Relaxed structures from a DFT study of Mo at the coincidence interface of Ir(111) with Ti-terminated TiN(111)

They can include metastable forms and reference structures, such as a clean host or a free molecule. Learned potentials proposed many of the starting structures, and made any amorphous part.

A periodic cell (Ir95MoN39Ti52), relaxed in r2SCAN with the first 42 atoms held:
187
Lattice="10.8748 0 0 -5.4374 9.4178 0 5.4374 -3.1393 22.7769" pbc="T T T"
N 8.325 -2.415 18.509
N 11.258 -1.698 18.538
N 14.237 -1.001 18.509
N 6.295 -0.256 18.518
N 9.211 0.513 18.538
N 12.149 1.181 18.538
N 10.056 3.412 18.509
N 2.066 4.091 18.518
N 7.945 5.579 18.518
N -0.002 6.277 18.484
N 4.222 1.892 18.575
N 7.121 2.71 18.575
N 4.963 4.812 18.575
Ti 12.946 -2.128 19.702
Ti 5.066 -1.48 19.694
Ti 7.995 -0.733 19.702
Ti 10.873 -0.001 19.678
Ti 2.955 0.66 19.691
Ti 5.984 1.402 19.691
Ti 8.822 2.229 19.691
Ti 11.678 2.857 19.702
Ti 3.658 3.531 19.691
Ti 6.664 4.481 19.691
Ti 9.62 5.127 19.694
Ti 1.621 5.767 19.694
Ti 4.53 6.526 19.691
Ir 9.544 -0.803 21.832
Ir 12.232 -0.751 21.832
Ir 10.843 1.551 21.832
Ir -0.002 6.277 21.841
Ir 4.015 -0.765 21.875
Ir 6.721 -0.771 21.879
Ir 8.104 1.493 21.891
Ir 2.676 1.65 21.891
Ir 9.526 3.86 21.875
Ir 1.407 3.979 21.879
Ir 8.178 6.206 21.879
Ir 2.766 6.319 21.875
Ir 5.526 6.272 21.891
Ir 5.365 1.597 22.014
Ir 6.806 3.848 22.014
Ir 4.136 3.97 22.014
Ir -0.025 1.558 1.379
Ir 2.7 1.57 1.372
Ir 5.458 1.57 1.366
Ir 8.16 1.556 1.368
Ir -1.404 3.924 1.404
Ir 1.319 3.899 1.397
Ir 4.063 3.903 1.365
Ir 6.778 3.945 1.363
Ir 2.737 6.243 1.406
Ir -2.726 6.327 1.398
Ir -0.002 6.28 1.443
Ir 5.44 6.293 1.369
Ir 1.398 8.613 1.4
Ir 4.095 8.621 1.381
Ir -4.081 8.659 1.379
Ir -1.341 8.671 1.404
Ir 1.352 0.796 3.593
Ir 4.077 0.806 3.6
Ir 6.795 0.788 3.599
Ir 9.509 0.781 3.594
Ir -0.033 3.14 3.58
Ir 2.713 3.137 3.599
Ir 5.444 3.148 3.568
Ir 8.136 3.137 3.597
Ir -1.375 5.499 3.61
Ir 1.36 5.481 3.612
Ir 4.086 5.481 3.6
Ir 6.792 5.499 3.596
Ir 2.733 7.837 3.6
Ir -2.721 7.863 3.582
Ir 0.002 7.861 3.611
Ir 5.443 7.851 3.593
Ir 2.716 0.018 5.829
Ir 5.45 0.01 5.811
Ir 8.168 0.012 5.816
Ir 10.871 0.002 5.819
Ir 1.361 2.336 5.826
Ir 4.063 2.341 5.843
Ir 6.79 2.367 5.816
Ir 9.511 2.36 5.81
Ir -0.013 4.698 5.8
Ir 2.712 4.691 5.812
Ir 5.424 4.705 5.818
Ir 8.134 4.723 5.816
Ir -1.374 7.082 5.798
Ir 1.363 7.061 5.803
Ir 4.078 7.062 5.82
Ir 6.784 7.081 5.81
Ir 6.831 -0.778 8.003
Ir 9.526 -0.8 8.043
Ir 12.243 -0.75 8.044
Ir 4.106 -0.743 8.008
Ir 5.443 1.583 8.027
Ir 8.145 1.587 8.043
Ir 10.858 1.571 8.042
Ir 1.339 3.884 8.005
Ir 4.064 3.895 8.028
Ir 6.767 3.938 8.03
Ir 9.476 3.944 8.01
Ir 2.716 6.234 8.009
Ir -0.007 6.285 7.968
Ir 5.423 6.268 8.044
Ir 8.128 6.322 8.003
Mo 2.728 1.57 8.073
Ir 1.291 5.456 10.175
Ir -1.377 5.573 10.168
Ir 0.063 7.828 10.173
Ir 1.319 0.804 10.343
Ir 4.149 0.77 10.297
Ir 6.851 0.767 10.312
Ir -0.089 3.148 10.3
Ir 2.659 3.119 10.309
Ir 8.128 3.209 10.296
Ir 4.02 5.446 10.307
Ir 6.776 5.559 10.306
Ir 2.75 7.775 10.284
Ir -2.671 7.928 10.3
Ir 9.511 0.752 10.353
Ir 5.43 3.14 10.357
Ir 5.461 7.872 10.358
Ti 4.893 -1.421 12.5
Ti 7.916 -0.666 12.494
Ti 10.867 -0.013 12.514
Ti 2.873 0.733 12.483
Ti 5.811 1.476 12.498
Ti 8.799 2.123 12.483
Ti 0.896 2.881 12.504
Ti 3.82 3.641 12.498
Ti 6.69 4.284 12.493
Ti 9.648 4.931 12.493
Ti 1.778 5.874 12.497
Ti 4.633 6.548 12.486
Ti 7.487 7.183 12.495
N 9.596 -1.188 13.648
N 12.534 -0.52 13.647
N 10.484 1.69 13.65
N 0.472 4.597 13.614
N -1.689 6.7 13.613
N 1.214 7.517 13.611
N 4.575 0.247 13.658
N 7.509 0.995 13.677
N 2.546 2.41 13.678
N 5.435 3.136 13.704
N 8.365 3.833 13.665
N 3.37 5.32 13.672
N 6.254 5.999 13.677
Ti 6.261 -0.236 14.844
Ti 2.103 4.105 14.847
Ti 7.944 5.537 14.844
Ti -0.001 6.272 14.81
Ti 11.277 -1.702 14.871
Ti 3.329 -0.98 14.853
Ti 9.198 0.497 14.869
Ti 12.141 1.194 14.868
Ti 4.186 1.919 14.861
Ti 7.112 2.664 14.86
Ti 10.051 3.37 14.857
Ti 5.01 4.824 14.863
Ti 2.925 7.018 14.854
N 12.956 -2.189 16.087
N 5.013 -1.456 16.073
N 7.938 -0.714 16.087
N 10.873 -0.003 16.092
N 2.932 0.707 16.099
N 5.857 1.45 16.112
N 8.79 2.183 16.099
N 11.725 2.894 16.087
N 3.765 3.613 16.113
N 6.686 4.344 16.113
N 9.623 5.067 16.075
N 1.67 5.797 16.075
N 4.584 6.518 16.1
Ti 6.685 -1.928 17.325
Ti 9.605 -1.2 17.317
Ti 12.545 -0.502 17.318
Ti 4.609 0.23 17.343
Ti 7.541 0.975 17.331
Ti 10.47 1.694 17.317
Ti 2.508 2.394 17.331
Ti 8.365 3.875 17.341
Ti 0.425 4.587 17.326
Ti 3.333 5.306 17.342
Ti 6.256 6.042 17.332
Ti 9.197 6.749 17.326
Ti 5.435 3.137 17.378

A periodic cell (Ir95MoN39Ti52), relaxed in r2SCAN with the first 42 atoms held:
187
Lattice="10.8748 0 0 -5.4374 9.4178 0 5.4374 -3.1393 22.7769" pbc="T T T"
N 8.325 -2.415 18.509
N 11.258 -1.698 18.538
N 14.237 -1.001 18.509
N 6.295 -0.256 18.518
N 9.211 0.513 18.538
N 12.149 1.181 18.538
N 10.056 3.412 18.509
N 2.066 4.091 18.518
N 7.945 5.579 18.518
N -0.002 6.277 18.484
N 4.222 1.892 18.575
N 7.121 2.71 18.575
N 4.963 4.812 18.575
Ti 12.946 -2.128 19.702
Ti 5.066 -1.48 19.694
Ti 7.995 -0.733 19.702
Ti 10.873 -0.001 19.678
Ti 2.955 0.66 19.691
Ti 5.984 1.402 19.691
Ti 8.822 2.229 19.691
Ti 11.678 2.857 19.702
Ti 3.658 3.531 19.691
Ti 6.664 4.481 19.691
Ti 9.62 5.127 19.694
Ti 1.621 5.767 19.694
Ti 4.53 6.526 19.691
Ir 9.544 -0.803 21.832
Ir 12.232 -0.751 21.832
Ir 10.843 1.551 21.832
Ir -0.002 6.277 21.841
Ir 4.015 -0.765 21.875
Ir 6.721 -0.771 21.879
Ir 8.104 1.493 21.891
Ir 2.676 1.65 21.891
Ir 9.526 3.86 21.875
Ir 1.407 3.979 21.879
Ir 8.178 6.206 21.879
Ir 2.766 6.319 21.875
Ir 5.526 6.272 21.891
Ir 5.365 1.597 22.014
Ir 6.806 3.848 22.014
Ir 4.136 3.97 22.014
Ir -0.025 1.557 1.379
Ir 2.701 1.569 1.366
Ir 5.458 1.571 1.371
Ir 8.16 1.556 1.367
Ir -1.408 3.922 1.4
Ir 1.32 3.897 1.397
Ir 4.065 3.902 1.365
Ir 6.779 3.945 1.366
Ir 2.739 6.243 1.406
Ir -2.727 6.326 1.4
Ir -0.003 6.282 1.439
Ir 5.442 6.292 1.369
Ir 1.398 8.614 1.399
Ir 4.096 8.62 1.381
Ir -4.08 8.658 1.38
Ir -1.342 8.671 1.404
Ir 1.353 0.795 3.593
Ir 4.08 0.803 3.601
Ir 6.796 0.787 3.6
Ir 9.506 0.781 3.593
Ir -0.023 3.133 3.599
Ir 2.702 3.144 3.573
Ir 5.434 3.138 3.596
Ir 8.145 3.141 3.577
Ir -1.374 5.498 3.61
Ir 1.359 5.483 3.608
Ir 4.086 5.481 3.6
Ir 6.792 5.494 3.598
Ir 0.006 7.848 3.589
Ir 2.731 7.838 3.602
Ir 5.443 7.849 3.592
Ir -2.718 7.872 3.602
Ir 2.718 0.004 5.817
Ir 5.452 0.023 5.827
Ir 8.169 0.005 5.812
Ir 10.873 0.006 5.822
Ir 1.358 2.345 5.808
Ir 4.09 2.341 5.838
Ir 6.782 2.354 5.844
Ir 9.503 2.36 5.812
Ir -0.011 4.702 5.806
Ir 2.715 4.685 5.808
Ir 5.427 4.71 5.822
Ir 8.135 4.717 5.808
Ir -1.364 7.08 5.798
Ir 1.361 7.066 5.797
Ir 4.073 7.061 5.819
Ir 6.783 7.075 5.816
Ir 6.831 -0.767 8.003
Ir 9.523 -0.8 8.042
Ir 12.244 -0.76 8.044
Ir 4.115 -0.749 8.011
Ir 2.74 1.57 8.043
Mo 5.458 1.582 8.047
Ir 8.14 1.586 8.038
Ir 10.853 1.571 8.044
Ir 1.342 3.887 8.005
Ir 4.082 3.891 8.03
Ir 6.768 3.93 8.03
Ir 9.468 3.945 8.01
Ir 2.717 6.239 8.009
Ir -0.006 6.286 7.967
Ir 5.425 6.264 8.042
Ir 8.129 6.316 8.006
Ir 1.298 5.456 10.165
Ir -1.377 5.571 10.169
Ir 0.066 7.83 10.173
Ir 4.142 0.775 10.303
Ir 6.861 0.761 10.303
Ir 9.514 0.754 10.349
Ir -0.091 3.148 10.287
Ir 2.672 3.101 10.317
Ir 5.437 3.155 10.339
Ir 8.126 3.211 10.311
Ir 4.023 5.445 10.307
Ir 6.778 5.561 10.316
Ir 2.753 7.776 10.292
Ir -2.674 7.926 10.295
Ir 5.465 7.872 10.349
Ir 1.33 0.805 10.359
Ti 4.886 -1.414 12.496
Ti 7.922 -0.673 12.503
Ti 10.872 -0.007 12.509
Ti 2.869 0.73 12.493
Ti 5.793 1.48 12.484
Ti 8.799 2.122 12.484
Ti 0.899 2.883 12.496
Ti 3.806 3.642 12.5
Ti 6.698 4.287 12.5
Ti 9.645 4.933 12.494
Ti 1.776 5.875 12.495
Ti 4.634 6.549 12.483
Ti 7.487 7.183 12.496
N 9.596 -1.189 13.648
N 12.534 -0.518 13.649
N 10.485 1.692 13.648
N 0.47 4.599 13.611
N -1.689 6.701 13.613
N 1.213 7.518 13.61
N 4.576 0.249 13.666
N 7.504 0.994 13.671
N 2.543 2.41 13.679
N 5.436 3.137 13.7
N 8.365 3.833 13.669
N 3.367 5.321 13.671
N 6.253 6 13.679
Ti 6.261 -0.235 14.841
Ti 2.099 4.105 14.848
Ti 7.944 5.538 14.847
Ti -0.002 6.275 14.809
Ti 11.275 -1.7 14.87
Ti 3.328 -0.981 14.856
Ti 9.201 0.497 14.869
Ti 12.138 1.196 14.871
Ti 4.187 1.922 14.861
Ti 7.109 2.659 14.858
Ti 10.05 3.372 14.854
Ti 5.01 4.824 14.862
Ti 2.925 7.015 14.855
N 12.955 -2.189 16.088
N 5.013 -1.455 16.073
N 7.937 -0.714 16.086
N 10.872 -0.003 16.094
N 2.932 0.708 16.099
N 5.857 1.449 16.111
N 8.789 2.182 16.099
N 11.723 2.894 16.088
N 3.765 3.614 16.112
N 6.686 4.343 16.112
N 9.623 5.068 16.075
N 1.668 5.797 16.075
N 4.584 6.517 16.1
Ti 6.684 -1.928 17.325
Ti 9.604 -1.2 17.317
Ti 12.544 -0.502 17.318
Ti 4.609 0.229 17.341
Ti 7.541 0.976 17.332
Ti 10.469 1.695 17.316
Ti 2.509 2.393 17.332
Ti 8.365 3.874 17.341
Ti 0.424 4.587 17.326
Ti 3.332 5.305 17.342
Ti 6.255 6.042 17.332
Ti 9.197 6.749 17.327
Ti 5.436 3.138 17.378

A periodic cell (Ir95MoN39Ti52), relaxed in r2SCAN with the first 42 atoms held:
187
Lattice="10.8748 0 0 -5.4374 9.4178 0 5.4374 -3.1393 22.7769" pbc="T T T"
N 8.325 -2.415 18.509
N 11.258 -1.698 18.538
N 14.237 -1.001 18.509
N 6.295 -0.256 18.518
N 9.211 0.513 18.538
N 12.149 1.181 18.538
N 10.056 3.412 18.509
N 2.066 4.091 18.518
N 7.945 5.579 18.518
N -0.002 6.277 18.484
N 4.222 1.892 18.575
N 7.121 2.71 18.575
N 4.963 4.812 18.575
Ti 12.946 -2.128 19.702
Ti 5.066 -1.48 19.694
Ti 7.995 -0.733 19.702
Ti 10.873 -0.001 19.678
Ti 2.955 0.66 19.691
Ti 5.984 1.402 19.691
Ti 8.822 2.229 19.691
Ti 11.678 2.857 19.702
Ti 3.658 3.531 19.691
Ti 6.664 4.481 19.691
Ti 9.62 5.127 19.694
Ti 1.621 5.767 19.694
Ti 4.53 6.526 19.691
Ir 9.544 -0.803 21.832
Ir 12.232 -0.751 21.832
Ir 10.843 1.551 21.832
Ir -0.002 6.277 21.841
Ir 4.015 -0.765 21.875
Ir 6.721 -0.771 21.879
Ir 8.104 1.493 21.891
Ir 2.676 1.65 21.891
Ir 9.526 3.86 21.875
Ir 1.407 3.979 21.879
Ir 8.178 6.206 21.879
Ir 2.766 6.319 21.875
Ir 5.526 6.272 21.891
Ir 5.365 1.597 22.014
Ir 6.806 3.848 22.014
Ir 4.136 3.97 22.014
Ir -0.024 1.561 1.378
Ir 2.701 1.572 1.365
Ir 5.457 1.574 1.365
Ir 8.159 1.559 1.363
Ir -1.406 3.927 1.404
Ir 1.318 3.9 1.4
Ir 4.064 3.905 1.368
Ir 6.778 3.947 1.366
Ir 2.738 6.243 1.407
Ir -2.727 6.327 1.399
Ir -0.002 6.281 1.44
Ir 5.441 6.294 1.369
Ir 1.396 8.614 1.399
Ir 4.094 8.621 1.381
Ir -4.08 8.66 1.378
Ir -1.342 8.672 1.407
Ir 1.342 0.803 3.571
Ir 4.079 0.803 3.599
Ir 6.806 0.794 3.573
Ir 9.506 0.782 3.592
Ir -0.024 3.136 3.6
Ir 2.712 3.139 3.598
Ir 5.434 3.14 3.596
Ir 8.136 3.139 3.6
Ir -1.376 5.49 3.592
Ir 1.356 5.487 3.611
Ir 4.087 5.486 3.598
Ir 6.793 5.502 3.598
Ir 2.729 7.843 3.601
Ir -2.721 7.875 3.599
Ir 0.003 7.865 3.61
Ir 5.443 7.853 3.593
Ir 2.725 0.003 5.827
Ir 5.43 0.002 5.838
Ir 8.159 0.014 5.808
Ir 10.874 0.008 5.813
Ir 1.35 2.34 5.809
Ir 4.077 2.353 5.82
Ir 6.794 2.363 5.817
Ir 9.506 2.361 5.819
Ir -0.019 4.71 5.801
Ir 2.709 4.691 5.815
Ir 5.427 4.714 5.824
Ir 8.138 4.73 5.81
Ir -1.371 7.093 5.811
Ir 1.365 7.063 5.798
Ir 4.074 7.071 5.819
Ir 6.78 7.081 5.814
Mo 4.115 -0.751 8.032
Ir 6.828 -0.777 7.995
Ir 9.525 -0.796 8.044
Ir 12.247 -0.756 8.041
Ir 2.738 1.568 8.043
Ir 5.449 1.578 8.027
Ir 8.14 1.589 8.043
Ir 10.852 1.574 8.043
Ir 1.333 3.898 8.005
Ir 4.073 3.903 8.03
Ir 6.774 3.947 8.034
Ir 9.47 3.958 8.011
Ir 2.714 6.242 8.005
Ir -0.014 6.3 7.967
Ir 5.427 6.276 8.041
Ir 8.133 6.334 8.006
Ir 1.294 5.463 10.173
Ir -1.377 5.586 10.18
Ir 0.069 7.835 10.17
Ir 4.133 0.798 10.301
Ir 6.847 0.768 10.317
Ir 9.509 0.759 10.343
Ir 2.663 3.117 10.312
Ir -0.089 3.158 10.287
Ir 5.435 3.15 10.349
Ir 8.127 3.221 10.301
Ir 4.023 5.451 10.297
Ir 6.774 5.568 10.318
Ir 2.752 7.776 10.284
Ir -2.674 7.938 10.293
Ir 1.331 0.81 10.361
Ir 5.462 7.876 10.352
Ti 4.877 -1.411 12.499
Ti 7.918 -0.67 12.496
Ti 10.874 -0.01 12.507
Ti 2.874 0.718 12.496
Ti 5.81 1.474 12.496
Ti 8.799 2.121 12.482
Ti 0.903 2.877 12.496
Ti 3.817 3.64 12.493
Ti 6.694 4.282 12.496
Ti 9.647 4.927 12.495
Ti 1.779 5.866 12.497
Ti 4.632 6.546 12.484
Ti 7.485 7.171 12.499
N 9.595 -1.19 13.645
N 12.532 -0.523 13.649
N 10.485 1.689 13.647
N 0.473 4.594 13.612
N -1.688 6.696 13.614
N 1.211 7.514 13.604
N 4.577 0.248 13.667
N 7.508 0.992 13.677
N 2.547 2.407 13.676
N 5.438 3.134 13.704
N 8.366 3.83 13.668
N 3.37 5.318 13.671
N 6.256 5.999 13.68
Ti 6.261 -0.24 14.842
Ti 2.104 4.102 14.847
Ti 7.943 5.534 14.848
Ti -0.001 6.272 14.809
Ti 11.275 -1.701 14.868
Ti 3.329 -0.985 14.857
Ti 9.201 0.495 14.867
Ti 12.139 1.193 14.871
Ti 4.187 1.92 14.863
Ti 7.113 2.66 14.862
Ti 10.053 3.368 14.855
Ti 5.011 4.824 14.861
Ti 2.925 7.016 14.854
N 12.955 -2.19 16.088
N 5.014 -1.458 16.074
N 7.938 -0.716 16.086
N 10.872 -0.005 16.093
N 2.932 0.706 16.1
N 5.858 1.448 16.112
N 8.791 2.181 16.099
N 11.725 2.893 16.087
N 3.765 3.613 16.112
N 6.686 4.342 16.113
N 9.624 5.066 16.075
N 1.669 5.796 16.074
N 4.584 6.516 16.099
Ti 6.684 -1.929 17.325
Ti 9.604 -1.202 17.317
Ti 12.545 -0.503 17.318
Ti 4.609 0.229 17.341
Ti 7.542 0.974 17.33
Ti 10.469 1.694 17.316
Ti 2.509 2.394 17.332
Ti 8.366 3.875 17.342
Ti 0.425 4.587 17.325
Ti 3.332 5.305 17.341
Ti 6.256 6.041 17.332
Ti 9.198 6.749 17.328
Ti 5.436 3.137 17.378

A periodic cell (Ir95MoN39Ti52), relaxed in r2SCAN with the first 42 atoms held:
187
Lattice="10.8748 0 0 -5.4374 9.4178 0 5.4374 -3.1393 22.7769" pbc="T T T"
N 8.325 -2.415 18.509
N 11.258 -1.698 18.538
N 14.237 -1.001 18.509
N 6.295 -0.256 18.518
N 9.211 0.513 18.538
N 12.149 1.181 18.538
N 10.056 3.412 18.509
N 2.066 4.091 18.518
N 7.945 5.579 18.518
N -0.002 6.277 18.484
N 4.222 1.892 18.575
N 7.121 2.71 18.575
N 4.963 4.812 18.575
Ti 12.946 -2.128 19.702
Ti 5.066 -1.48 19.694
Ti 7.995 -0.733 19.702
Ti 10.873 -0.001 19.678
Ti 2.955 0.66 19.691
Ti 5.984 1.402 19.691
Ti 8.822 2.229 19.691
Ti 11.678 2.857 19.702
Ti 3.658 3.531 19.691
Ti 6.664 4.481 19.691
Ti 9.62 5.127 19.694
Ti 1.621 5.767 19.694
Ti 4.53 6.526 19.691
Ir 9.544 -0.803 21.832
Ir 12.232 -0.751 21.832
Ir 10.843 1.551 21.832
Ir -0.002 6.277 21.841
Ir 4.015 -0.765 21.875
Ir 6.721 -0.771 21.879
Ir 8.104 1.493 21.891
Ir 2.676 1.65 21.891
Ir 9.526 3.86 21.875
Ir 1.407 3.979 21.879
Ir 8.178 6.206 21.879
Ir 2.766 6.319 21.875
Ir 5.526 6.272 21.891
Ir 5.365 1.597 22.014
Ir 6.806 3.848 22.014
Ir 4.136 3.97 22.014
Ir -0.027 1.561 1.378
Ir 2.7 1.57 1.364
Ir 5.459 1.571 1.364
Ir 8.16 1.558 1.366
Ir -1.407 3.925 1.405
Ir 1.316 3.9 1.4
Ir 4.064 3.903 1.365
Ir 6.78 3.947 1.367
Ir 2.736 6.244 1.405
Ir -2.726 6.326 1.401
Ir -0.004 6.28 1.443
Ir 5.442 6.294 1.367
Ir 1.397 8.613 1.398
Ir 4.094 8.622 1.384
Ir -4.082 8.658 1.378
Ir -1.343 8.669 1.405
Ir 1.36 0.801 3.57
Ir 4.077 0.804 3.598
Ir 6.787 0.793 3.575
Ir 9.507 0.778 3.593
Ir -0.024 3.132 3.601
Ir 2.712 3.14 3.596
Ir 5.433 3.141 3.593
Ir 8.136 3.135 3.601
Ir -1.376 5.5 3.611
Ir 1.361 5.486 3.611
Ir 4.088 5.472 3.574
Ir 6.788 5.5 3.599
Ir 2.734 7.838 3.602
Ir -2.725 7.873 3.602
Ir 0.006 7.861 3.611
Ir 5.438 7.851 3.594
Ir 2.711 0.011 5.812
Ir 5.455 0.014 5.809
Ir 8.175 0.004 5.823
Ir 10.859 0 5.833
Ir 1.35 2.34 5.809
Ir 4.077 2.352 5.826
Ir 6.795 2.361 5.816
Ir 9.506 2.359 5.814
Ir -0.01 4.703 5.804
Ir 2.718 4.697 5.808
Ir 5.42 4.718 5.819
Ir 8.13 4.723 5.816
Ir -1.371 7.085 5.804
Ir 1.364 7.065 5.8
Ir 4.073 7.083 5.836
Ir 6.779 7.08 5.812
Ir 4.107 -0.752 8.01
Ir 6.846 -0.782 8.005
Ir 12.226 -0.76 8.042
Ir 2.722 1.574 8.043
Ir 5.458 1.583 8.03
Ir 8.151 1.576 8.043
Ir 10.839 1.567 8.043
Ir 1.333 3.897 8.005
Ir 4.072 3.912 8.031
Ir 6.773 3.939 8.03
Ir 9.469 3.946 8.01
Ir 2.717 6.246 8.006
Ir -0.009 6.284 7.966
Ir 5.417 6.286 8.043
Ir 8.124 6.321 8.003
Mo 9.521 -0.798 8.063
Ir 1.286 5.458 10.176
Ir -1.382 5.573 10.169
Ir 0.055 7.828 10.168
Ir 4.142 0.777 10.301
Ir 6.854 0.766 10.318
Ir 9.51 0.766 10.332
Ir 2.66 3.11 10.303
Ir 5.434 3.147 10.34
Ir -0.096 3.154 10.295
Ir 8.127 3.212 10.306
Ir 4.015 5.45 10.313
Ir 6.776 5.562 10.314
Ir 2.735 7.769 10.284
Ir -2.675 7.929 10.295
Ir 5.476 7.87 10.347
Ir 1.319 0.807 10.363
Ti 4.896 -1.416 12.496
Ti 7.925 -0.66 12.502
Ti 10.873 -0.009 12.512
Ti 2.877 0.722 12.485
Ti 5.803 1.474 12.493
Ti 8.794 2.131 12.492
Ti 0.9 2.879 12.497
Ti 3.813 3.64 12.492
Ti 6.689 4.285 12.493
Ti 9.648 4.931 12.493
Ti 1.774 5.864 12.504
Ti 4.631 6.547 12.489
Ti 7.494 7.177 12.499
N 9.597 -1.188 13.649
N 12.535 -0.523 13.647
N 10.485 1.691 13.646
N 0.473 4.596 13.614
N -1.685 6.701 13.614
N 1.217 7.517 13.607
N 4.577 0.246 13.665
N 7.507 0.995 13.678
N 2.546 2.406 13.674
N 5.436 3.135 13.7
N 8.365 3.832 13.668
N 3.371 5.318 13.672
N 6.255 5.998 13.679
Ti 6.263 -0.239 14.843
Ti 2.103 4.102 14.848
Ti 7.944 5.534 14.845
Ti 0 6.273 14.809
Ti 11.276 -1.702 14.868
Ti 3.329 -0.982 14.856
Ti 9.202 0.496 14.869
Ti 12.14 1.193 14.868
Ti 4.187 1.921 14.862
Ti 7.11 2.661 14.861
Ti 10.055 3.37 14.855
Ti 5.01 4.823 14.861
Ti 2.925 7.016 14.854
N 12.956 -2.19 16.087
N 5.014 -1.456 16.075
N 7.939 -0.714 16.087
N 10.873 -0.004 16.093
N 2.933 0.707 16.099
N 5.857 1.449 16.112
N 8.791 2.182 16.099
N 11.726 2.893 16.088
N 3.766 3.613 16.112
N 6.686 4.343 16.113
N 9.624 5.067 16.075
N 1.67 5.796 16.075
N 4.584 6.517 16.1
Ti 6.684 -1.929 17.325
Ti 9.605 -1.2 17.317
Ti 12.545 -0.502 17.318
Ti 4.609 0.229 17.341
Ti 7.541 0.975 17.332
Ti 10.469 1.694 17.317
Ti 2.509 2.393 17.331
Ti 8.366 3.874 17.342
Ti 0.425 4.588 17.326
Ti 3.333 5.305 17.341
Ti 6.257 6.041 17.331
Ti 9.197 6.748 17.327
Ti 5.435 3.137 17.378
